* CoIr₂ (Immm): r2SCAN largest local moment 1.78 μ_B, magnetisation μ0M 0.48 T, magnitude of the spin polarisation P at the Fermi energy 1 %, energy gain of the FM state over the most stable alternative spin configuration 7 meV per magnetic atom
* Y₃BBr₃ (I4₁32): r2SCAN E_form -1.50 eV per atom
* Ba13Nb14O42 (P-1): r2SCAN bulk modulus B0 187 GPa
* AgCuGeTe₃ (P2₁/m): r2SCAN+rVV10 theoretical band gap Eg 0.00 eV
* LuTiTaO₆ (P2₁/c): TASK theoretical smallest vertical gap minus fundamental gap at the TASK level 0.00 eV
* Rb₂KRhCl₆ (P3̄m1): HSEsol E_form -1.66 eV per atom
* Lu₄Hf₃O₁₂ (P1̄): r2SCAN+U, at the ground state's structure predicted Ce³⁺ 5d level position below the host CBM 0.63 eV
* DyAl2Si2 (P-3m1), (0001) surface: the study of adsorption in HSE06 (starting from r2SCAN's structures) HSE06 adsorption energy of H -0.261 eV
* Mn₃CoSi₄ (R3): r2SCAN degree of elongation of the equilibrium particle shape 1.03, flatness of the Wulff polyhedron 1, Wulff-shape surface energy Σγ_hkl A_hkl/ΣA_hkl 1.794 J/m^2, E_f of a 5 nm nanoparticle -0.175 eV per atom, sphericity of the equilibrium crystal shape 0.96
* CaCu₅In (Pnma): r2SCAN E_form -0.16 eV per atom
* Ra3Sn2O7 (I4/mmm): r2SCAN bulk modulus B0 114 GPa
* Cs₆SI₄ (R3̄c): r2SCAN+rVV10 modulus of rigidity (G) 6 GPa, elastic modulus (E) 14 GPa
* Ca₆Bi₃O₂ (I4/mmm): r2SCAN+rVV10 crystal density 5.27 g/cm3, signed distance to the hull of all other phases (positive above) 84 meV per atom, atomization energy per atom 4.22 eV per atom, density of states at the Fermi level 0.39 per eV per atom
* La₂GaP (Cmcm): r2SCAN theoretical band gap Eg 0.00 eV
* Mg₄Hg₃Sn (P4/mmm): r2SCAN net magnetic moment μ 0.00 μB/atom
* Sc₃GeTe₂ (P3̄m1): r2SCAN+rVV10 Wulff-shape surface energy Σγ_hkl A_hkl/ΣA_hkl 0.75 J/m^2, dominant facet family's share of the equilibrium crystal shape (ECS) area 93 %, flatness of the Wulff polyhedron 1.014, degree of elongation of the equilibrium particle shape 1, sphericity of the equilibrium crystal shape 0.82, E_f of a 5 nm nanoparticle -1.083 eV per atom